Calculated properties

## Ga2AsBi (I-42d)
r²SCAN results
formation energy from the elements: -0.21 eV per atom

## GeSb2Te4 (I-4m2)
r2SCAN+SOC results
remark: doubtful: it includes the strain energy of another functional's geometry
formation energy from the elements: 0.02 eV per atom
experiment: GeSb2Te4 (phase not stated): formation enthalpy -92 kJ/mol

## CuAgB2S4 (I-4)
LDA results
remark: doubtful: it includes the strain energy of another functional's geometry
formation energy from the elements: -0.39 eV per atom

## PdIn6 intermetallic (P4/mmm)
TPSS results
remark: doubtful: it includes the strain energy of another functional's geometry
formation energy from the elements: -0.10 eV per atom

## rhodium iron selenide (Rh2FeSe6) (C2/m)
optPBE-vdW results
remark: doubtful: it includes the strain energy of another functional's geometry
formation energy from the elements: -0.35 eV per atom

## Nb3Ir3Ge2Si (P-62m)
PBEsol results
formation energy from the elements: -0.61 eV per atom

## Hg2Zn3SSe4 (R3m)
PBEsol+D3(BJ) results
formation energy from the elements: -0.41 eV per atom

## SbAlPAs (Pmm2)
rVV10 results
remark: doubtful: it includes the strain energy of another functional's geometry
formation energy from the elements: -0.02 eV per atom

## copper tin oxide (Cu6SnO8) (Fm-3m)
BLYP results
remark: doubtful: it includes the strain energy of another functional's geometry
formation energy from the elements: -0.81 eV per atom

## Mo2RhNi intermetallic (P4/mmm)
HSE06 results
formation energy from the elements: 0.00 eV per atom

## Pt4Pd4Ga (I4/mmm)
AM05 results
remark: doubtful: it includes the strain energy of another functional's geometry
formation energy from the elements: -0.24 eV per atom

## Ca6SbP5 (P31m)
vdW-DF3-opt2 results
remark: doubtful: it includes the strain energy of another functional's geometry
formation energy from the elements: -1.09 eV per atom

## U2CoPtPb (Pmc21)
PBEsol results
formation energy from the elements: -0.13 eV per atom

## C18H12IN3O3 (P-1)
r2SCAN+D3(BJ) results
formation energy from the elements: -0.12 eV per atom

## ordered VSi0.5Ge0.5 (Pmmm)
revTPSS results
remark: doubtful: it includes the strain energy of another functional's geometry
formation energy from the elements: -0.32 eV per atom

## ordered Hf2.5Ti0.5Rh2 (P4/mmm)
PET-OMat-S (machine-learned potential) results
formation energy from the elements: -0.69 eV per atom